DFT results

rhombohedral ZnCo$_2$Y (11$\bar{2}$0) (space group R3m), t$_{film}$ = 8.0 Å by DFT (LDA) → net magnetic moment μ 0.46 μ_B/atom
MgZn7S7Te (space group P1), Bi substituting for Zn (site 3 of 7), 1 in 14 by TASK → computed largest gap near E$_F$ 1.577 eV, computed HOMO-LUMO energy gap ΔE$_{HL}$ 0.000 eV
monoclinic GaAuCa (110) (space group C2/m), t$_{film}$ = 7.8 Å by HSEsol → electron work function 4.34 eV
trigonal AlInNSb (11$\bar{2}$0) (space group P3m1), t$_{film}$ = 7.8 Å by DFT-r2SCAN → IP 4.80 eV
hexagonal Zn$_3$PdY$_3$Ge$_2$ (space group P$\bar{6}$2m) by PET-OMat-S (machine-learned potential) → isotropic shear modulus μ (Hill approximation) 42.69 GPa, Hill Young's modulus E$_H$ 108.5 GPa, stiffness matrix element C11 121.1 GPa, stiffness matrix element C12 35.02 GPa, stiffness matrix element C13 71.44 GPa, stiffness matrix element C33 127.7 GPa
orthorhombic TiZr$_2$Sc$_6$Mg$_6$ (space group Fmmm) by mBEEF → N(E) within ~0.4 eV of E$_F$ 0.831 states/eV per atom
trigonal Al$_2$InPSb$_2$ (space group P3m1), point defect Al$_{P}^{×}$, calculated in a cell of 54 atoms by DFT-PBEsol → N(E) within ~0.4 eV of E$_F$ 0.125 states/eV per atom
orthorhombic silver gallium disulfide (010) (space group Pmn2$_1$), t$_{film}$ = 15.8 Å by DFT-HSE06 → electron affinity 4.67 eV
α-elemental chromium, point defect Co$_{Cr}$, doped with 12.5% cobalt by DFT-r2SCAN → N(E) within ~0.4 eV of E$_F$ 0.846 states/eV per atom, spin polarisation in the vicinity of the Fermi level -0.71 %, cell spin magnetic moment 1.869 μB, maximum local spin moment 1.658 μB
hexagonal PdCrP (10$\bar{1}$0) (space group P$\bar{6}$2m), t$_{film}$ = 5.5 Å by DFT-HSE06 → N(E) within ~0.2 eV of E$_F$ 0.268 states/eV per atom, spin polarisation in the vicinity of the Fermi level 40.71 %, maximum local spin moment 3.635 μB
tetragonal BiAu$_2$BaSb (space group P4/nmm) by WC → computed electronic band gap 0.00 eV
tetragonal Sn$_2$AuLi$_2$ (001) (space group I4$_1$/amd), t$_{film}$ = 9.8 Å by r2SCAN+SOC (remark: doubtful: it includes the strain energy of another functional's geometry) → E$_{surf}$ 0.97 J/m2
orthorhombic Ni$_4$Pt$_2$FeMn (space group Pmm2), point defect Pb$_{Pt}$ (next to 4 Mn, 6 Ni and 2 Pt), 1 in every 8 substituted by DFT-PBEsol (remark: doubtful) → cell spin magnetic moment 37.9 μB
GdCrO3 (space group Pnma), Cl substituting for O (4-fold site), 1 in 24 by DFT-r2SCAN (remark: not the ground state) → energy of substitution 5.11 eV
CsPbIBr2 (space group Cmc21) by PET-OMAD-S (machine-learned potential) → volume per atom 39.7 Å3/atom
trigonal Zn$_2$CaP$_2$ (10$\bar{1}$1) (space group P$\bar{3}$m1), t$_{film}$ = 6.1 Å by HSE06@PBE → computed smallest direct gap 1.756 eV
tetragonal yttrium dicarbide, point defect Cl$_{C}$, 1 in every 16 substituted by DFT-HSE06 → energy of substitution 1.41 eV
orthorhombic HgNi$_5$ (space group Cmmm) by DFT-PBEsol (remark: doubtful) → net magnetic moment μ 0.36 μ_B/atom
trigonal Sr$_2$RaS$_3$ (space group P$\bar{3}$m1), point defect Sr$_{Ra}^{×}$, 24-atom cell, chemical potentials of the pure elements by DFT-HSE06 (remark: doubtful: it includes the strain energy of another functional's geometry) → ΔE$_f$ -0.29 eV
rhombohedral AgScTe$_2$ (space group R3m), point defect V$_{Te}^{×}$ (6-fold site), calculated in a cell of 28 atoms by DD-RSH-CAM → computed largest gap near E$_F$ 1.683 eV, computed HOMO-LUMO energy gap ΔE$_{HL}$ 1.683 eV
monoclinic Al$_3$Cu$_2$Ti (space group Pm), point defect V$_{Cu}^{×}$ (11-fold site), 24-atom cell, chemical potentials of the pure elements by DFT-r2SCAN → ΔE$_f$ 1.50 eV
monoclinic SnAg$_5$Se$_6$ (space group C2/m), point defect Se$_{Ag}^{×}$ (site 2 of 3), calculated in a cell of 36 atoms by DFT-r2SCAN → average outward displacement of the defect's nearest neighbors -0.025 Å, maximum host-atom displacement Δr$_{max}$ 0.181 Å
orthorhombic Zn$_5$PtY$_6$ (010) (space group Cmmm), t$_{film}$ = 22.3 Å by HSE12s (remark: doubtful: it includes the strain energy of another functional's geometry) → E$_{surf}$ 1.17 J/m2
tetragonal Ni$_2$PdCo$_2$ (110) (space group I4/mmm), t$_{film}$ = 7.2 Å by HISS → N(E) within ~0.2 eV of E$_F$ 0.203 states/eV per atom, spin polarisation in the vicinity of the Fermi level -4.39 %, maximum local spin moment 2.369 μB